When P on the Se site (P_Se) (site 1 of 8) in a sheet of HfTa2TiSe8 (hafnium tantalum titanium selenide) (1 of 32 replaced) is calculated with HSE06 (remark: doubtful: the cells may differ in a second way, such as a distortion that only some of them made, so their differences needn't come from the stated change), the vacuum work function is 5.14 eV. We ran PBEsol on the (11-20) surface of CoNi in P-6m2 (6.1 Å film) and found that its vacuum work function is 4.57 eV. We ran r2SCAN on a thin film exposing the (110) face of intermetallic LaNi3Zn2 (around 12 Å in thickness, indices relative to the ordered structure's axes, outermost Ni exchanged for Pt) and found that its vacuum work function is 3.93 eV. We ran PBEsol on fcc zirconium(110) (thickness t = 14.2 Å) and found that its vacuum work function is 3.34 eV. In experiments on Zr (phase not stated), the work function is 4.1 eV (polycrystal, Richardson value with fitted prefactor, thermionic emission). When the (001) surface plane of Cr2AgS4 (chromium silver sulfide) in C2/m, No. 12 (thickness t = 10.5 Å) is calculated with PBEsol, the vacuum work function is 5.19 eV. When the (11-20) surface of Y2ZnGa3 in P3m1 (4.3 Å film) is calculated with PBEsol, the vacuum work function is 3.74 eV. We ran HSE03+SOC on intermetallic ZrNi2Cu(100) in I4/mmm, No. 139 (thickness t = 5.7 Å) and found that its vacuum work function is 3.87 eV. We ran PBEsol on a (110) film of MnBiO4 (about 8 Å thick (on the ordered crystal's own axes), with S for the outermost O) and found that its vacuum work function is 5.30 eV. We ran PBEsol on intermetallic Au5Al(10-10) in P-62m, No. 189 (thickness t = 4.3 Å) (remark: doubtful: the k-mesh, or the interpolation on it, may be too coarse) and found that its vacuum work function is 5.04 eV. We ran HSE06 on the (10-10) surface plane of ZrIrAs (zirconium iridium arsenide) in P-62m, No. 189 (thickness t = 22.7 Å) and found that its vacuum work function is 3.63 eV. When Ti6CSb2(111) in Fm-3m, No. 225 (thickness t = 19.1 Å) is calculated with SOGGA, the vacuum work function is 4.00 eV. We ran optB86b-vdW on intermetallic HfCu2(10-11) in P6/mmm, No. 191 (thickness t = 6.7 Å) and found that its vacuum work function is 4.19 eV. We ran r2SCAN on the (110) surface of Mg4ZnSn3 in P4/mmm (4.5 Å film) (remark: doubtful) and found that its vacuum work function is 3.88 eV. When the (001) surface plane of Pt6Ni5P (platinum nickel phosphide) in Immm, No. 71 (thickness t = 17.2 Å) is calculated with HSE12s (remark: doubtful: the run may have ended in a false, metastable or unconverged electronic or spin state), the vacuum work function is 4.90 eV. We ran HSE06 on the (001) surface of CuIn4 in P4/nbm (11.5 Å film) and found that its vacuum work function is 3.84 eV. When intermetallic La3ZnIn2(10-10) in P-3m1, No. 164 (thickness t = 4.7 Å) is calculated with r2SCAN+D3(BJ)+SOC, the vacuum work function is 2.91 eV. We ran WC on scandium(II) oxide(11-20) in R-3m, No. 166 (thickness t = 6.6 Å) and found that its vacuum work function is 2.07 eV. When intermetallic LaPtPdAl2(100) in P4/nmm, No. 129 (thickness t = 8.7 Å) is calculated with TM, the vacuum work function is 3.89 eV. When intermetallic TaW5Mo4(110) in P4/mmm, No. 123 (thickness t = 6.7 Å) is calculated with r2SCAN, the vacuum work function is 4.81 eV. We ran r2SCAN on intermetallic Ta4NbMo5(101) in P4/mmm, No. 123 (thickness t = 9.4 Å) and found that its vacuum work function is 3.89 eV. When intermetallic ScHfCu(100) in P4/nmm, No. 129 (thickness t = 7.8 Å) is calculated with N12, the vacuum work function is 3.26 eV. When a thin film exposing the (110) face of intermetallic Pd4AuCu (approximately 12 Å thick, with Li on the outermost Au sites) is calculated with PBEsol, the vacuum work function is 4.72 eV. When intermetallic Ta5W(010) in Cmmm, No. 65 (thickness t = 13.9 Å) is calculated with HSE06, the vacuum work function is 4.94 eV. When SrCu2AsSb(100) in P4/nmm, No. 129 (thickness t = 8.8 Å) is calculated with r2SCAN+SOC, the vacuum work function is 4.12 eV. We ran HSE12s+SOC on the (110) surface of fluorite-type PtSn2 in Fm-3m (11.4 Å film) and found that its vacuum work function is 4.59 eV. We ran r2SCAN on intermetallic Co2ZnSn4(10-11) in R-3m, No. 166 (thickness t = 3.6 Å) and found that its vacuum work function is 4.42 eV. When the (100) surface plane of Ti2Zn5Si (titanium zinc silicide) in Pbam, No. 55 (thickness t = 10.9 Å) is calculated with HSE06, the vacuum work function is 3.36 eV. We ran HSE06 on Sn4PSe3(100) in I4/mmm, No. 139 (thickness t = 8.7 Å) and found that its vacuum work function is 4.24 eV. We ran PBEsol on the (100) surface plane of YNi4Sb2 (yttrium nickel antimonide) in P42/mnm, No. 136 (thickness t = 11.1 Å) and found that its vacuum work function is 4.04 eV. We ran rMS-RPBEl on intermetallic LaPdSn2(001) in Cmcm, No. 63 (thickness t = 9.3 Å) and found that its vacuum work function is 3.84 eV. We ran r2SCAN on Bi on the Cu site (Bi_Cu) in a sheet of Cu2CrSe4 (copper chromium selenide) (1 of 8 replaced) and found that its vacuum work function is 5.28 eV. We ran PBEsol on Ti3Zr2C2N3(100) in C2/m, No. 12 (thickness t = 9.0 Å) and found that its vacuum work function is 3.89 eV.